First-principles data

compound & space group & case & method & result \\
\hline
monoclinic Ti$_{3}$Cr$_{2}$N$_{5}$ & C2/m & - & rVV10 & DOS near E$_{F}$ (about ±0.2 eV) 0.390 states/eV per atom; near-E$_{F}$ spin polarization -17.49 %; largest atomic spin magnetic moment 2.114 μ_B \\
Li2AgP & P63/mmc & at 1.5 GPa & LDA (VWN) & DOS near E$_{F}$ (about ±0.2 eV) 0.074 states/eV per atom \\
cubic Pb$_{2}$TiAsO$_{6}$ & Fm$\bar{3}$m & under 4 GPa pressure & DFT (r2SCAN) & DOS near E$_{F}$ (about ±0.2 eV) 0.146 states/eV per atom \\
V2S3Se & - & sheet & DFT (PBEsol) & DOS near E$_{F}$ (about ±0.2 eV) 0.573 states/eV per atom; near-E$_{F}$ spin polarization -12.45 %; largest atomic spin magnetic moment 0.699 μ_B \\